| Formula | Space group | Theory | Result |
|---|---|---|---|
| Sr3La2Sb4 | P6_3/mmc | r2SCAN | average volume per atom 39.4 A^3/atom |
| Ge3O5 | Pmmn | r2SCAN | magnetic moment 0.00 μ_B/atom |